When the L12 Al3Sc(111) / CsCl-type RhAl(110) junction (listed from the bottom up, matched at 5:12 surface cells, strained by up to 1.5%, each crystal's close-packed rows turned from the last one's by 19°) is calculated with DFT-r2SCAN (remark: an idealized interface), the net Q_Bader/A of the bottom Al3Sc is 5.1 e/nm² and the net Bader charge per area σ_Bader of the upper RhAl is -5.1 e/nm².